Calculated properties

## Co5Pd3Si2Ge2 (Pmm2), P = 1.5 GPa
DFT (PBE) results
atomic volume: 12.5 Å³/atom

## Zn3Se2Te (P-3m1)
MS2 results
remark: doubtful: it includes the strain energy of another functional's geometry
formation enthalpy: -0.28 eV per atom